Calculated properties

We ran r2SCAN meta-GGA on stannite Cu<sub>2</sub>ZnSnS<sub>4</sub> and found that its mean longitudinal polar phonon is 35 meV. We ran r2SCAN meta-GGA on ScGaMoO6 [P42nm] and found that its mean longitudinal polar phonon is 83 meV. When BaSrSn [Pnma] is calculated with r2SCAN meta-GGA, the mean longitudinal polar phonon is 13 meV. When AgAsO<sub>4</sub> [C2/c, #15] is calculated with r2SCAN meta-GGA, the mean longitudinal polar phonon is 66 meV.